First-principles data

According to DFT-r2SCAN, tetragonal TaAg$_8$ (I4/mmm, #139) has a lattice parameter a of 10.46 Å, a cell parameter along the c axis of 2.882 Å, a volumetric mass density of 11.00 g/cm^3, an avg. NN distance r$_{NN}$ of 2.848 Å, a shortest Ag–X distance (X in the first shell) of 2.838 Å and a first-shell Ag bond distance (max.) of 2.882 Å.

According to DFT (LDA), cubic Cu$_4$I$_3$Cl (P$\bar{4}$3m, #215) has a theoretical lowest direct bandgap of 0.771 eV.

According to DFT-HSE06, HfNi2Ru4Zn (Amm2) (-2.25% biaxial strain in the (001) plane, other dimensions held) has a theoretical energy band gap of 0.00 eV.

At the DFT-HSE06 level, Ba2Bi2O5 (Ima2) (-4.5% biaxial strain in the (001) plane) shows a theoretical lowest direct bandgap of 2.249 eV, a ΔE vs. the undeformed cell of 37.06 meV per atom and an average in-plane stress (tensile positive) of -6.926 GPa.

According to DFT-PBEsol, C1b NiMnSb (+2.25% biaxial strain in the (001) plane, other dimensions held) has a net magnetic moment μ of 1.33 μB/atom. When unstrained NiMnSb (C1b, F-43m) is measured, the saturation moment per atom is 1.28 μB.

At the MGGAC level, rhombohedral ScNi$_2$TaO$_6$ (R3, #146) shows a net magnetic moment μ of 0.00 μB/atom.

At the MACE-MPA-0 (machine-learned potential) level, Hf2SnSiO8 (P2/m) (remark: without LO-TO splitting) shows a highest Γ-point phonon frequency of 816 cm⁻¹.

According to DFT-r2SCAN, rhombohedral Ga$_6$C$_3$N$_2$ (R$\bar{3}$m, #166) has an enthalpy of formation of 0.09 eV atom⁻¹.